Calculated properties

- CuAu-ordered InGaP2 in P-4m2, (100) surface, ending in InP over GaP, from the bulk band edges: r2SCAN meta-GGA ionization potential 5.19 eV
- chalcopyrite InAlAs2 in I-42d, As on Al's site: HSE06 hybrid DFT transition level above valence band (+2/+1) 0.67 eV, transition level below conduction band (+2/+1) 0.97 eV, transition level above valence band (+1/0) 1.06 eV, transition level below conduction band (+1/0) 0.58 eV
- tetragonal Ca4As2S (100) surface in I-42d, #122, terminated by a half layer of Ca, with 2 S beneath, from the bulk band edges: r2SCAN meta-GGA electron affinity 1.49 eV
- M'-type TaYO4, Y-on-Ta antisite defect (Y(Ta)): r2SCAN with HSE06 band edges (remark: further charges may be stable) unpaired electrons (charge 0) 0.00, unpaired electrons (charge -1) 1, unpaired electrons (charge -2) 0.00